Within r2SCAN+rVV10, Sn-doped polar orthorhombic Hf$_{0.5}$Zr$_{0.5}$O$_2$ (Pca2₁) with Sn on 6.25% of cation sites ((111) thin film under 0% biaxial strain, one quasirandom Hf$_{15}$Zr$_{15}$Sn$_2$O$_{64}$ supercell) is found to have an average Bader charge per Sn atom of 2.60 e, an average Bader charge per Hf atom of 2.73 e, an average Bader charge per Zr atom of 2.69 e and an average Bader charge per O atom of -1.35 e. the gas-phase dissociative ionization e⁻ + BMe(NEtMe) → BMe⁺ + NEtMe + 2 e⁻ was studied in PBE0-D3(BJ)//ωB97X-D3(BJ) (remark: not checked against measurements), where its E$_{th}$ (thermochemical, 0 K) equals 12.83 eV. AuMg$_3$ in P-3c1 (structure optimized with r2SCAN) was studied in PBEsol + Boltzmann transport with a constant mean free path (remark: the same calculation in r2SCAN missed its lab check), where its apparent carrier concentration from the magnitude of the mean Hall coefficient at 295 K equals 9.59 ×10²² cm⁻³ and its Hall mobility at 295 K divided by the mean free path in nm equals 0.412 cm2/V·s. A C atom (bonded to 2 H, C and Al, and to Hf of the surface) of intact adsorbed AlEt3 on bare monoclinic HfO2(-111) (coverage 0.76 per nm²) was studied in PBEsol ΔSCF on r2SCAN+rVV10 geometries (remark: its lab check passed, but had no case like this), where its C 1s XPS peak position on a binding-energy scale zeroed at the adsorbate-free surface's vacuum level and calibrated with one measured line equals 288.87 eV. the tetragonal polymorph of ZrO$_2$ (P42/nmc) with 6.25% of its cation sites taken by Gd and 6.25% by Nb (relaxed lattice parameters and positions (zero stress), one Zr$_{28}$Gd$_2$Nb$_2$O$_{64}$ SQS, no configurational averaging) was studied in DFT (PBEsol) (remark: the same calculation in r2SCAN+rVV10 missed its lab check), where its ε$_r$^S (static, mean) equals 46.9, its minimum principal static dielectric constant (clamped, constant strain) equals 22.6, its second-largest principal static permittivity at constant strain equals 52.5 and its largest eigenvalue of the static dielectric tensor at fixed strain equals 65.4. Within r2SCAN meta-GGA, a Zn atom (bonded to 4 O at 1.89 to 2.10 Å) in amorphous indium gallium zinc oxide with an atomic ratio of In:Ga:Zn = 5:1:3 (quenched, defect-free, sample ID 4) (remark: such values missed their lab check; a learned potential made the glass) is found to have a ⁶⁷Zn quadrupolar coupling constant C_Q of -26.5 MHz and a quadrupole asymmetry parameter η of 0.22. Within DFT (PBEsol), BaSnO$_3$ in its perovskite form ((001) film at +3% biaxial strain, space group Fmmm, pseudocubic axes a ≤ b) (remark: the same calculation in r2SCAN+rVV10 missed its lab check; its symmetry isn't settled; the gap is narrow, which makes responses unsure; r2SCAN+rVV10 missed a lab check of how strain shifts anatase's soft mode) is found to have a relative weight of the soft mode in the phonon part of the permittivity (E ∥ a) of 0.34, a relative weight of the soft mode in the phonon part of the permittivity (E ∥ b) of 0.38 and a relative contribution of the soft mode to the lattice dielectric constant along c of 0.46. Within transition-state theory on HSE06-D3(BJ)//r2SCAN+rVV10, the reaction C4H11O3Si* + H* → Si(nBu)(OH)3 at a full inhibitor layer of butyltrihydroxysilane (bound by Si(nBu)(OH)3 + OH* → SiC4H11O3* + H2O; 3.6 per nm²) on OH-terminated amorphous Al$_2$O$_3$ (7.2 OH nm⁻²) (surface cell area 1.11 nm²) (remark: r2SCAN+rVV10 missed its lab check on layers' densities and losses; one patch of a glass that a learned potential made; the slab has a lower form; with estimated vibrations) is found to have a log10(r$_{net}$ / s⁻¹) per site at 150 °C, competing reactions neglected of -11.4, a log10(r$_{net}$ / s⁻¹) per site at 250 °C, competing reactions neglected of -5.5, a log10(r$_{net}$ / s⁻¹) per site at 350 °C, competing reactions neglected of -1.6 and a log10(r$_{net}$ / s⁻¹) per site at 450 °C, competing reactions neglected of 1.3. A full inhibitor layer of p-toluidine (bound by toluidine + OH* → C7H8N* + H2O) on amorphous SiO2 with 4.1 OH per nm² (1.45 nm² cell, 3.4 molecules per nm²) was studied in r2SCAN+rVV10 (remark: one patch of a glass that a learned potential made; the full layer is unfavourable at 200 °C and 100 Pa; the slab has a lower form; this layer may not form), where its largest opening diameter after removal of the most weakly bound molecule equals 3.7 Å, its fraction of surface area covered by the molecules' vdW spheres equals 0.85, its largest pinhole diameter equals 3.5 Å and its average height of each molecule's highest atom above the surface equals 4.8 Å. L12 Tl$_3$Y (structure optimized with r2SCAN) was studied in LAK + Boltzmann transport with a constant mean free path (remark: the same calculation in r2SCAN missed its lab check; the mean Hall coefficient's sign depends on the scattering that is assumed), where its ordinary low-field Hall coefficient R$_H$ at 295 K (negative for electrons) equals 0.654 ×10⁻¹⁰ m³/C. Within ωB97M-V//ωB97X-D3(BJ), the CF$_3$⁺ + As(CF$_3$)$_2$ + 2e⁻ fragmentation channel of gas-phase As(CF$_3$)$_3$ under electron impact (remark: not checked against measurements) is found to have an E$_{th}$ (thermochemical, 0 K) of 11.58 eV. the second transition state in the aqueous cleavage of the Ge-Ge bond of GeHF2-GeH3 (a cluster model of germanium) by HF (3 further explicit waters, etchant at 1 mol/L, associative path; at this point: Ge-Ge breaks) was studied in ωB97M-V/SMD//B3LYP-D4 (remark: the vibrations don't confirm a saddle), where its WBI of the Ge–Ge bond to the leaving group equals 0.07, its IAO atomic charge at the Ge centre equals 1.68 e and its IAO charge on the leaving Ge equals -0.35 e. Within DFT (PBEsol), AlNaSi in P4/nmm (structure optimized with r2SCAN) is found to have a Fermi velocity averaged over the Fermi surface of 4.82 ×10⁵ m/s. the gas-phase dissociative ionization e⁻ + Ru(allyl)2(cod) → Ru(allyl)(cod)⁺ + allyl + 2 e⁻ (cod: 1,5-cyclooctadiene) was studied in ωB97M-V//ωB97X-D3(BJ) (remark: not checked against measurements), where its E$_{th}$ (thermochemical, 0 K) equals 8.66 eV. Within r2SCAN meta-GGA, an In atom (neighbours O at 1.99, 2.02, 2.07 and 2.23 Å; nearest metal Zn at 2.97 Å; 2.47 Å from the defect) at an O vacancy (charge +2; the missing O was bonded to 1 In, 1 Ga and 1 Zn; nearest metals Ga at 2.1 Å, Zn at 2.1 Å, In at 2.5 Å, Ga at 3.0 Å and Zn at 3.4 Å) in amorphous InGaZnO4 (remark: such values missed their lab check, which had only other elements; a learned potential made the glass) is found to have a ¹¹⁵In quadrupole coupling C_Q (eQV_zz/h) of 386 MHz and a quadrupole asymmetry parameter η of 0.87. Within PBE0-D3(BJ)//ωB97X-D3(BJ), the gas-phase ion-pair formation e⁻ + NbO(NH2)2 → NbO(NH2)⁺ + NH2⁻ + e⁻ (remark: not checked against measurements) is found to have an E$_{th}$ (thermochemical, 0 K) of 10.75 eV. Within DFT (PBEsol), a free-standing 1.4 nm thick (110) film of CoAl in Pm-3m (7 atomic layers) is found to have a relaxed interlayer spacing d_1,2 (layers numbered from the top) of 2.013 Å, a relaxed interlayer spacing d_2,3 (layers numbered from the top) of 1.989 Å and a relaxed interlayer spacing d_3,4 (layers numbered from the top) of 1.995 Å. Within transition-state theory on rev-vdW-DF2//r2SCAN+rVV10, the reaction Si-[C3H9Si]* + Hf(NMe2)4 → Si-Hf(NMe2)3* + [C3H9Si]NMe2* (Hf(NMe2)4 = tetrakis(dimethylamido)hafnium) at a full inhibitor layer of (dimethylamino)trimethylsilane (bound by SiMe3(NMe2) → SiC3H9* + C2H6N*; 1.3 per nm²) on bare C54-TiSi2(001) (1.57 nm² cell, gas at 10 Pa) (remark: not checked against measurements; other bonds change too; the slab has a lower form; with estimated vibrations) is found to have a log10(r$_{net}$ / s⁻¹) per site at 150 °C, competing reactions neglected of -24.6, a log10(r$_{net}$ / s⁻¹) per site at 250 °C, competing reactions neglected of -21.3 and a log10(r$_{net}$ / s⁻¹) per site at 350 °C, competing reactions neglected of -19.0. the reaction [WO(OH)3(H2O)2] + Cl⁻ + H⁺ ⇌ [WOCl(OH)2(H2O)2] + H2O in aqueous solution was studied in ωB97M-V/SMD//B3LYP-D4 with no outer waters and a literature proton hydration energy (remark: not checked against measurements, and ωB97M-V/SMD's mean absolute error on binding constants is 8.1 log units), where its base-10 logarithm of the equilibrium constant at 25 °C equals 7.9 and its Δ$_r$G⦵(25 °C) equals -45.3 kJ/mol. Within ωB97M-V/SMD//B3LYP-D4, the second intermediate in the aqueous cleavage of the Ge-O bond of GeF3-OSiH3 (a cluster model of SiGe's oxide) by water (3 further explicit waters, in pure water, associative path; at this point: adduct) is found to have a Ge-O Wiberg bond order (bond to the leaving group) of 0.64, an IAO atomic charge at the Ge centre of 1.83 e and an IAO charge on the leaving O of -1.00 e. Within r2SCAN+rVV10, AlEt3 adsorbed on β-Si3N4(0001) with 6.0 F and 6.0 NH per nm² (molecularly adsorbed at 0.67 per nm²) (remark: not checked against measurements; counts from the monomer, though the vapour can be largely dimers; at best metastable, as a reacted form is lower in r2SCAN+rVV10) is found to have an adsorption energy, defined as E(adsorbate/surface) − E(surface) − E(free adsorbate) of -0.90 eV. Within HSE06 on r2SCAN geometries, Cs interstitial in a-InGaZnO$_4$ (charge q = +1, E$_F$ − E$_{VBM}$ = E$_g$/2, mean of the per-cell minimum-energy sites) (remark: not checked against measurements; a learned potential made the glass) is found to have an E$_{sol}$ vs. isolated Cs atom of -1.72 eV. Within r2SCAN+rVV10, the reaction [C6H6N]* + MoCl5 → Cl* + [C6H6N]MoCl4 at a full inhibitor layer of aniline (bound by aniline + OH* → C6H6N* + H2O; 2.7 per nm²) on amorphous MoO3 with 4.1 OH per nm² (a model of molybdenum's native oxide) (1.46 nm² cell) (remark: not checked against measurements; from a constrained structure, not a true saddle; one patch of a glass that a learned potential made) is found to have a transition-state energy relative to the separated reactants of 0.26 eV and an activation energy E$_a$ referenced to the adsorbed state of 1.43 eV. a pair of neutral H and Ir atoms in vacuum (lowest electronic state found, relative to the separated-atom limit) was studied in scalar-relativistic PBE0 (remark: not checked against measurements), where its V(r = 0.3 Å) equals 513.0 eV, its V(r = 0.35 Å) equals 353.0 eV and its V(r = 0.4 Å) equals 249.9 eV. Within r2SCAN + defect scattering theory, $\mathrm{N_{i}}$ in Al$_3$Ti in I4/mmm (D0₂₂ phase) (remark: not checked against measurements) is found to have an isotropic average of the dilute-limit defect resistivity per at.% of 8.71 μΩ cm per at.%, a dilute-limit defect resistivity per at.% for current along a of 7.85 μΩ cm per at.% and a Δρ$_0$,c per at.% in the dilute limit of 10.4 μΩ cm per at.%. An inhibitor layer of 3-hexyne (bound by hexyne → C6H9* + ½ H2) on bare W(110) (1.48 nm² cell, 0.7 molecules per nm²) was studied in r2SCAN+rVV10, where its mean surface-adsorbate C-W bond length equals 2.25 Å, its mean fragment charge (Bader) for the largest adsorbed piece of a molecule equals -1.40 e and its shift in the slab cell's dipole moment on inhibitor coverage, relative to the uninhibited surface (positive end towards vacuum counted as positive) equals 0.42 e Å. Within r2SCAN-D4//PBE0-D3(BJ), the gas-phase reaction GeH4 → GeH3 + H is found to have a ΔH$_{diss}$(298 K) of the bond of 343.3 kJ/mol. Within transition-state theory with Eckart tunneling on PW6B95-D3(BJ)//ωB97X-D3(BJ), the gas-phase reaction H2O + Si(NH2)4 → NH3 + Si(OH)(NH2)3 (second reactant: a molecular model of an amino group; surface modeled: silicon nitride) (remark: not checked against measurements) is found to have a log10 of the bimolecular rate constant in cm³/(molecule·s) at 100 °C (high-pressure limit) of -23.8, a log10 of the bimolecular rate constant in cm³/(molecule·s) at 200 °C (high-pressure limit) of -21.6, a log10 of the bimolecular rate constant in cm³/(molecule·s) at 300 °C (high-pressure limit) of -20.1 and a log10 of the bimolecular rate constant in cm³/(molecule·s) at 400 °C (high-pressure limit) of -19.1. single Al atom on free-standing monolayer 1H-MoS$_2$ with a V_MoS6 vacancy complex (one Mo and its six S neighbours missing) was studied in r2SCAN+rVV10 (remark: not checked against measurements; the empty opening is metastable; the atom falls into the opening, which then holds it; leaving the opening costs more), where its ΔE‡ for passage through the sheet, relative to the landing site equals 0.00 eV. the gas-phase dissociative electron attachment e⁻ + IrO3 → IrO2⁻ + O was studied in PBE0-D3(BJ)//ωB97X-D3(BJ) (remark: not checked against measurements), where its E$_{th}$ (thermochemical, 0 K) equals 0.93 eV. Within rev-vdW-DF2, solid Cu(C8H14NO)2 (C8H14NO has SMILES CC([O-])=CC(C)=NC(C)C) (molecular crystal, sp. gr. C2/c, Z(primitive) = 2) is found to have an average length of the Cu–O bonds of 1.956 Å, an average length of the Cu–N bonds of 1.965 Å, a shortest intermolecular C···H distance of 2.62 Å, a shortest intermolecular O···H distance of 2.42 Å and a nearest H–H distance between neighbouring molecules of 2.27 Å. Interstitial Pd in cubic Y2O3 in Ia-3 was studied in r2SCAN meta-GGA, where its nearest-neighbor Pd-O distance (charge state +4) equals 2.06 Å, its nearest-neighbor Pd-O distance (charge state +3) equals 2.08 Å, its nearest-neighbor Pd-O distance (charge state 0) equals 1.99 Å, its nearest-neighbor Pd-O distance (charge state -2) equals 2.42 Å and its nearest-neighbor Pd-O distance (charge state -3) equals 2.46 Å.